Simulation summary

When Ru impurity at the Sigma 3 (111) symmetric tilt boundary about [1-10] in bcc W (solute on the roomiest W site, 0.70 nm² of boundary per solute atom) is calculated with DFT-r2SCAN (remark: this method missed its lab check), the segregation energy from a substitutional site in bulk W (negative if bound) is -1.00 eV. When the Ni/Si-terminated NiSi(010) surface covered by a layer of N atoms (cell axes b < a < c, 10.4 N per square nanometre) is calculated with BEEF-vdW on rescaled rev-vdW-DF2 geometries (remark: the same calculation in rev-vdW-DF2 missed its lab check on pure metals), the mean adsorption energy per N atom (N taken from gaseous NH3 minus 3/2 H2, negative if exothermic) is 0.30 eV. When Al on Ga's site in wurtzite GaN (P63mc) (neutral) is calculated with PBEsol (partly with r2SCAN force constants) + T-matrix (remark: not checked against measurements), the lowest resonant phonon-scattering frequency (sharp or broad, from the scattering phase shifts) is 7.3 THz. When the reaction SiH2I2* → SiHI2* + H* on Si-terminated NbSi2(10-12) precovered with 3.9 N(CH3)2 per nm² (1.53 nm² cell) is calculated with RPBE//rev-vdW-DF2 (remark: an adsorbed state may be short-lived; it may split as it lands; the surface itself rearranges; the layer rearranges into a higher form than its reference, and a lower one may exist; only an estimate, as no saddle converged; the reactant is unbound in this method, so this means little), the activation barrier from the adsorbed reactant is 1.92 eV. We ran RPBE ΔSCF on r2SCAN+rVV10 geometries on a C atom (in C14H17Ru; bonded to H, 2 C and Ru, and to Ru of the surface; one of 2 alike) of the adsorbed product of the step Ru(EtCp)2 → C14H17Ru* + H* (Ru(EtCp)2 dissociates at a C-H bond of an ethyl's CH3) on clean Ru(0001) (coverage = 0.99/nm2) (remark: not checked against measurements; the product may have lower forms) and found that its core-level C 1s binding-energy shift (relative to C bonded to H, 2 C and Ru in gaseous Ru(EtCp)2, the lower in binding energy of 2 such, after adding the adsorbate-free surface's work function) is 0.25 eV. We ran r2SCAN on r2SCAN+rVV10 geometries on a Cl atom (bonded to Mo; one of 2 alike) of intact adsorbed MoO2Cl2 on amorphous HfO2 with a surface fluorine density of 6.7 nm⁻² (coverage = 0.84/nm2) (remark: one small patch, and a learned potential made the glass; the surface is metastable, as it has a lower form; at best metastable, as a reacted form is lower; less sure, as electrons probably drifted into a level that the hole pulls down) and found that its Bader charge of Cl (with the core hole, counting its charge) is 0.15 e and its adsorbate's gain of Bader electrons with the core hole (which overstates the charge transfer) is 0.26. When AlAs (F-43m) (in shear on (110) along [1-10], other stresses relaxed) is calculated with DFT-r2SCAN, the stiffness of the softest long-wavelength acoustic wave (at 45.5% shear strain) is 0.1 GPa. We ran DFT-PBEsol on the band of the bend of OH bonded to Ga and In (the lower in wavenumber of 2 such; one mode per cell) at the reacting site before the step O-ZrCl3* + H2O → O-ZrCl2(OH)* + HCl (earlier: ZrCl4 binds at O-H and loses Cl as HCl) on amorphous InGaZnO4 surface with 6.9 OH groups per nm² (supercell cross-section 1.2 nm²) (remark: not checked against measurements; one small patch, and a learned potential made the glass; other bonds also changed, which the equation doesn't show; less sure, as it couples to atoms that were held) and found that its infrared intensity (per cell, field normal to the surface) is 0.3 km/mol.